First-principles data

crystal & symmetry & case & method & remark & result \\
\hline
gas-phase dissociation LaEt2(OH) → LaEt2 + OH & - & - & r2SCAN-D4//ωB97X-D3(BJ) & not checked against measurements & bond dissociation energy at 0 K 5.19 eV \\
gas-phase formation of Ti(NH$_2$)$_4$ and HBr from Ti(NH$_2$)$_3$Br and NH$_3$ by protonolysis & - & - & ωB97X-D3(BJ) & - & reaction entropy at 298 K and 1 bar 4.8 J/(mol K); zero-point contribution to the reaction enthalpy -13.7 kJ/mol \\
monoclinic HfO2 & P21/c & Sc on Hf's site next to Ti on Hf's site, charge 0, spin 1/2, about C1 symmetry, nucleus: Hf with 7 O at 2.03 to 2.22 Å, 2.15 Å from the atom with the most spin & r2SCAN on HSE06 geometries & a lower, rearranged state exists & net spin on the atom (in its Voronoi cell) -0.013 electrons \\
trinickel aluminide & Pm$\bar{3}$m, no. 221 & migration of the sulfur interstitial, p(S$_2$) = 1 bar, dilute-solution approximation, compound formation neglected & r2SCAN+rVV10 + harmonic transition-state theory on rescaled r2SCAN geometries and vibrations & not checked against measurements; run without spin, though r2SCAN would give the crystal moments & log10 of the permeability in atoms/(m s) (100 °C) -13.9; log10 of the permeability in atoms/(m s) (400 °C) 0.3; log10 of the permeability in atoms/(m s) (800 °C) 6.9 \\
second saddle point along the reaction coordinate for Ge–Si cleavage by OH⁻ in water (SiGe modeled as a GeH(SiH$_3$)F-SiH$_3$ cluster) & - & 3 further explicit waters, etchant at 1 mol/L, associative path; at this point: Ge-Si breaks & ωB97M-V/SMD//B3LYP-D4 & - & Ge-Si Wiberg bond order (bond to the leaving group) 0.27; intrinsic atomic orbital charge on the central Ge 0.96 e; intrinsic atomic orbital charge on the leaving Si -0.20 e \\
Zr(CH$_3$)$_2$* + H* → Zr(CH$_3$)* + CH$_4$* on Al-terminated D0₂₃-ZrAl$_3$(110) & - & - & optB88-vdW//rev-vdW-DF2 & this method puts whole depositions too far uphill & reaction energy (each species adsorbed separately) 0.31 eV \\
amorphous SiO2 with 4.1 OH per nm² & - & band of the antisymmetric Si-Cl stretch of Cl bonded to Si (the lower in wavenumber of 2 such; one mode per cell) at the reacting site after the step O-H* + SiCl4 → O-SiCl3* + HCl, 1.5 nm² cell & r2SCAN+rVV10 & such values missed their lab check in r2SCAN+rVV10; one small patch, and a learned potential made the glass; the product may have lower forms & harmonic wavenumber 595 cm-1; harmonic wavenumber with D in place of H 594 cm-1 \\
diffusion of the interstitial H along the Σ3 (112)[1-10] symmetric tilt grain boundary in L12 Al3Sc & - & - & r2SCAN & not checked against measurements & migration barrier (along [1-10]) 0.56 eV; migration barrier (along [11-1]) 0.71 eV; migration barrier in the easiest direction minus the bulk's 0.41 eV; migration barrier in the easiest direction minus the bulk's, plus the segregation energy -0.34 eV \\
zirconium disilicide & Cmcm, no. 63 & free-standing (001) nanofilm (thickness 0.73 nm), 4-layer slab at 300 K, current in the [100] direction & PBEsol on rescaled r2SCAN geometries & not checked against measurements & ballistic conductance per width (Fermi level shifted by -0.2 eV) 4.87 G₀/nm; ballistic conductance per width (Fermi level shifted by -0.1 eV) 4.49 G₀/nm; ballistic conductance per width (Fermi level shifted by +0.1 eV) 3.77 G₀/nm; ballistic conductance per width (Fermi level shifted by +0.2 eV) 3.81 G₀/nm \\
free-standing (0001) film of 4 cation layers cut from hexagonal (P-3m1) La$_2$O$_3$ & - & planes indexed in a 3.9 × 3.9 × 6.1 Å lattice, (2×2) surface mesh, loading of 1 H$_2$O/53 Å² on each face & one-shot HSE06 on r2SCAN+rVV10 orbitals and geometries & this method missed its lab check; it may have no barrier to the lower form; sensitive to the arrangement of H; only metastable; the k-mesh can miss a band edge & ionisation energy (from the bulk band edge, mean of both faces) 5.79 eV \\
alpha-Al2O3 & R-3c & As on Al's site, net spin 1 μB at charge +1 and 0 μB at charge 0 & r2SCAN & one charge is never the lowest (negative U); this method missed its lab check & transition level above valence band (+1/0) 2.66 eV; transition level below conduction band (+1/0) 4.49 eV \\
H-terminated Si(100)-(2×1) (one H per dimer atom) & - & band of the Si-H stretch of SiH bonded to three Si (5 modes per cell) at the reacting site before the step Si-H* + Ir(acac)3 → Si-Ir(acac)2* + Hacac, cell area 1.2 nm² & PBEsol & not checked against measurements & infrared intensity (per cell, field normal to the surface) 68 km/mol \\
the second transition state in the aqueous cleavage of the Si-N bond of SiF3-NHSi(NH2)3 (a cluster model of silicon nitride) by OH⁻ & - & 3 further explicit waters, etchant at 1 mol/L, associative path; at this point: H transfer & ωB97M-V/SMD//B3LYP-D4 & - & Si-N Wiberg bond order (bond to the leaving group) 0.52; intrinsic atomic orbital charge on the central Si 1.98 e; intrinsic atomic orbital charge on the leaving N -1.06 e \\
P diffusion along the Σ3 (112)[1-10] symmetric tilt grain boundary in bcc Mo & - & - & PBEsol & the same calculation in r2SCAN missed its lab check & migration barrier of the pair of substitutional P and a vacancy on Mo sites (along [1-10]) 1.40 eV; migration barrier of the pair of substitutional P and a vacancy on Mo sites (along [11-1]) 1.38 eV; migration barrier of the P interstitial or interstitialcy (along [1-10]) 1.25 eV; migration barrier of the P interstitial or interstitialcy (along [11-1]) 1.54 eV \\
bare (10$\bar{1}$0) face of beta-Si$_3$N$_4$ & - & Cl atom (in AlCl; bonded to Al) of reacted AlCl3 (split into AlCl (on N) and 2 × Cl (on Si)), adsorbate coverage of 0.76 per nm² & HSE06 ΔSCF on r2SCAN+rVV10 geometries & its lab check passed, but had no case like this; other products may be lower & core-level Cl 2p3/2 binding energy (from the vacuum level of the adsorbate-free surface, calibrated to one measured line) 205.10 eV \\
inward S transport at the spin-polarized, ferromagnetic Co(0001) surface & - & 2.1 S nm⁻², incorporation from the most stable surface site into the most stable subsurface site (2.15–4.3 Å deep) & RPBE on rescaled rev-vdW-DF2 geometries & not checked against measurements; the saddle leads to a state with a displaced host atom & overall barrier (without zero-point energy) 4.43 eV \\
IrCp(CO)2 adsorbed on Ir(111) precovered with 3.7 NH per nm² & - & surface cell area 1.61 nm² & rev-vdW-DF2 & an adsorbate's ring lies on the surface, and has nearly left its metal; the layer has a lower arrangement that the search missed; the search may have missed a lower arrangement of the layer & shortest bond from adsorbate Ir to surface Ir 2.58 Å; shortest bond from adsorbate C to surface Ir 1.97 Å; longest C-C bond length within the adsorbate 1.52 Å; longest Ir-C bond length within the adsorbate 2.14 Å; longest C-O bond length within the adsorbate 1.19 Å \\
OH⁻-induced Ge-H bond rupture in the Ge(SiH$_3$)$_3$-H cluster of SiGe, with N(CH$_3$)$_4$⁺, in water & - & microsolvated by 3 additional H2O, c(preassociated etchant) = 1 mol/L, direct path without an adduct & r2SCAN-D4/SMD//B3LYP-D4 & this method missed its lab check; rough, as its top isn't a saddle; ωB97M-V's barriers for Ge and SiGe are far above those from measured etch rates & Gibbs energy barrier at 25 °C (largest rise from the reactants or any minimum reached first) 120.5 kJ/mol; log10 of the Eyring rate per bond in s⁻¹ (25 °C, 1 mol/L of preassociated etchant) -8.3 \\
gallium monophosphide & - & substitutional iridium impurity at the gallium site, overall spin moment 0 μB when the defect charge is +2, 1 μB when it is +1 & HSE06 & such values missed their lab check & relaxation energy (charge +2, from the geometry of charge +1) 0.19 eV; Huang Rhys factor (charge +2, from the geometry of charge +1) 10; effective phonon energy (charge +2, along the +2/+1 configuration coordinate) 17 meV; relaxation energy (charge +1, from the geometry of charge +2) 0.20 eV; Huang Rhys factor (charge +1, from the geometry of charge +2) 10; effective phonon energy (charge +1, along the +2/+1 configuration coordinate) 18 meV \\
a-In-Zn-O (In:Zn = 5:1) containing an H_i defect & - & 174-atom supercell, sample 4 & DD-PBE0 + transition-state theory with r2SCAN prefactors & a learned potential made the glass; the activation energy is too high, to judge by measurements & log10 of the diffusivity's Arrhenius prefactor in cm²/s (charge +1, 100 to 400 °C) -2.2 \\
cubic Y2O3 & Ia-3 & Cu on Y's site, on the Y site with 6 O neighbours at a mean 2.28 Å, net spin 1 μB at charge +1 and 2 μB at charge 0, in a metastable form at charge +1 & r2SCAN & may be a broken-symmetry spin state; from an extrapolated curve; such values missed their lab check & relaxation energy (charge +1, from the geometry of charge 0) 0.76 eV; Huang Rhys factor (charge +1, from the geometry of charge 0) 17 \\
nitrogen on the oxygen site near the SiO$_2$/Si$_3$N$_4$ interface & - & 2-coordinated site (all Si) in amorphous SiO$_2$, 0.3 Å away from interface 2 & HSE06 & one site in one model; shallow levels aren't counted & stable charge with the Fermi level at the VBM of amorphous Si3N4 0.00 e; stable charge with the Fermi level at the CBM of amorphous Si3N4 -1 e \\
reaction CN* → C* + N* on Al/Cu-terminated θ-CuAl2(101) & - & - & harmonic transition-state theory on RPBE//rev-vdW-DF2 & the saddle has no imaginary mode on a rigid slab; the surface itself rearranges & log10 of the forward rate constant in s⁻¹ (200 °C) -7.7; log10 of the forward rate constant in s⁻¹ (300 °C) -4.2; log10 of the forward rate constant in s⁻¹ (400 °C) -1.7 \\
2H-molybdenum(IV) telluride & P6$_3$/mmc, no. 194 & substitutional vanadium impurity at the molybdenum site & HSE06 & this method missed its lab check on levels & zero phonon line (electron capture at charge 0) 0.91 eV; relaxation energy (electron capture at charge 0) 0.03 eV; emission peak if radiative (electron capture at charge 0) 0.88 eV; emission width at 300 K (electron capture at charge 0) 0.09 eV \\
ordered Hf$_{0.5}$Zr$_{0.5}$O$_2$ & Pc, no. 7 & fluorine-carbon pair (F$_{O}$–C$_{O}$), polar orthorhombic phase, Hf and Zr in alternate (001) planes, charge 0, spin 1/2, on the O site with 1 Hf and 2 Zr at a mean 2.11 Å and the O site with 2 Hf and 2 Zr at a mean 2.19 Å, about C1 symmetry, nucleus: O with 2 Zr at 2.13 to 2.25 Å and 2 Hf at 2.15 to 2.25 Å, 2.55 Å from the atom with the most spin & r2SCAN on HSE06 geometries & this charge is never the stable one & quadrupole coupling eQVzz/h of ¹⁷O -1.21 MHz; net spin on the atom (in its Voronoi cell) 0.060 electrons \\
orthorhombic Hf$_{0.5}$Zr$_{0.5}$O$_2$ (Pbcn, nonpolar) doped with 6.25 cation% Sc and 3.12 anion% H & - & stress-free, Hf$_{15}$Zr$_{15}$Sc$_2$O$_{62}$H$_2$ SQS supercell, one configuration & r2SCAN+rVV10 & - & mean Bader charge of Sc 2.12 e; mean Bader charge of Hf 2.73 e; mean Bader charge of Zr 2.70 e; mean Bader charge of O -1.36 e; mean Bader charge of H -0.67 e \\
β-ZrF$_4$(100) carrying one extra ZrF$_4$ formula unit & - & reaction Zr(PEt3)* + 4 F* → ZrF4(PEt3)(g) at the added Zr atom (originally bonded to 6 F), 1.54 nm² surface cell & RPBE//r2SCAN+rVV10 & not checked against measurements; a state may be metastable & desorption energy of the etch product -0.50 eV \\
indium gallium zinc oxide & P2/m, no. 10 & fluorine-lithium pair (F$_{i}$–Li$_{Zn}$), Ga and Zn ordered in rows, charge -1, spin 1/2, about C1 symmetry, nucleus: F with 1 Li at 1.80 Å, 1 Ga at 1.87 Å and 1 Zn at 2.13 Å, part of the defect, 2.19 Å from the atom with the most spin & HSE06 & - & net spin on the atom (in its Voronoi cell) 0.061 electrons; net s spin on the atom (in its PAW sphere) 0.001 electrons; net p spin on the atom (in its PAW sphere) 0.060 electrons \\
reactant complex of the gas-phase ligand exchange AlF3 + Si(CH3)3(N(CH3)2) → Al(N(CH3)2)F2 + SiF(CH3)3 & - & in the singlet electronic state & ωB97X-D3(BJ) & - & entropy at 298 K and 1 bar relative to the separated reactants -187.2 J/(mol K); total Hirshfeld charge on the first reactant's atoms -0.39 e \\
amorphous In-Ga oxide (In:Ga = 2:1) & - & O atom (bonded to 3 In and 1 Ga; 2.51 Å from the defect) at an O vacancy holding one H (charge +1; as H on metal; the missing O was bonded to 3 In and 1 Ga; nearest metals In at 2.2 Å, In at 2.2 Å, In at 2.2 Å, Ga at 2.3 Å and Ga at 4.0 Å) & r2SCAN & not checked against measurements; a learned potential made the glass; without the cell's charged background, about 0.2 eV higher per unit of positive charge; with the core hole its sign may differ & initial-state O 1s binding-energy shift (relative to its element's mean in the defect-free film) 0.66 eV; initial-state O 1s binding-energy shift (relative to the same atom without the defect) 0.35 eV \\
reaction Ru(acac)3* → Ru(acac)2* + acac* on Al-terminated RuAl(100) precovered with 11.2 H per nm² & - & 1.61 nm² cell, acac: acetylacetonate & harmonic transition-state theory on RPBE//rev-vdW-DF2 & may be too fast, as any rise to the separated fragments isn't counted & log10 of the forward rate constant in s⁻¹ (200 °C) 11.0; log10 of the forward rate constant in s⁻¹ (300 °C) 11.5; log10 of the forward rate constant in s⁻¹ (400 °C) 11.9 \\
CH$_3$CH$_2$I(ads) → C$_2$H$_5$(ads) + I(ads) on Ru(0001) at a F precoverage of 11.8 nm⁻² & - & surface cell area 1.02 nm² & harmonic transition-state theory on optB88-vdW//rev-vdW-DF2 & the same calculation in rev-vdW-DF2 missed its lab check on clean surfaces' barriers; the barrier may be far too high, as the path may not begin at the reactant's lowest pose; only an estimate, as no saddle converged & log10 of the forward rate constant in s⁻¹ (200 °C) -8.2; log10 of the forward rate constant in s⁻¹ (300 °C) -4.5; log10 of the forward rate constant in s⁻¹ (400 °C) -1.9; log10 of the reaction probability per collision from the gas (300 °C, if the layer doesn't block it) -9.1 \\